{"compound": "Al2Mo3O12", "space_group": "Pbcn", "system": "neutral O vacancy", "method": "HSE06", "change in net magnetic moment per vacancy [μ_B]": 0.00}
{"compound": "LaAcO4", "space_group": "C2/m, no. 12", "method": "r2SCAN+rVV10", "V/N [Å^3/atom]": 16.2}
{"compound": "Ga4In4Mg5Se17(3 2 1) surface", "space_group": "I-4, no. 82", "method": "r2SCAN+rVV10", "E_surf [J m-2]": 0.63}
{"compound": "Nd4Te3", "space_group": "I-43d, no. 220", "method": "r2SCAN+rVV10", "V/N [Å^3/atom]": 29.5}
{"compound": "Co8CuLi7C32O32", "space_group": "R3m, no. 160", "method": "r2SCAN", "V/N [Å^3/atom]": 17.0}
{"compound": "AlGaCs2Se3S", "space_group": "C2/c, no. 15", "method": "r2SCAN", "V/N [Å^3/atom]": 31.2}
{"compound": "potassium tetrasilicate wadeite(10-11) surface", "method": "r2SCAN", "E_surf [J m-2]": 1.30}
{"compound": "Al4Ga2AuCu5O12", "space_group": "P2/m, no. 10", "method": "DD-r2SCANH with spin-orbit coupling", "lowest direct band-to-band transition energy minus band gap in DD-r2SCANH [eV]": 0.00}
{"compound": "smithsonite (ZnCO3)", "space_group": "R-3c", "method": "HSE06", "magnetization M [μB/atom]": 0.00}
{"compound": "AlMg3K4Te4SCl3", "space_group": "P1, no. 1", "method": "r2SCAN", "calculated E_g (direct) [eV]": 3.31, "calculated E_gap with SO coupling [eV]": 3.21}
{"compound": "Hf2BBi2", "space_group": "P-3m1", "method": "r2SCAN", "E_f [eV/atom]": -0.46}
{"compound": "GdKO2", "space_group": "R-3m, no. 166", "method": "r2SCAN+rVV10", "modulus of rigidity [GPa]": 52, "Young modulus [GPa]": 131}